crystal  system  theory  remark  mean initial-state O 1s binding-energy shift (relative to the same atoms without the defect) [eV]
amorphous form of InGaZnO4  12 non-hydroxyl O atoms (those within 4 Å of the defect) at interstitial H (charge -1; as a hydroxyl; nearest metals Ga at 2.4 Å, Zn at 2.7 Å, In at 2.7 Å, Ga at 2.9 Å and Ga at 3.0 Å)  r²SCAN  not checked against measurements; a learned potential made the glass; metals trap two of the electrons, and in HSE06 such forms are almost never as stable as charge +1; includes a lasting rearrangement of the glass; without the cell's charged background, about 0.2 eV higher per unit of positive charge  -0.04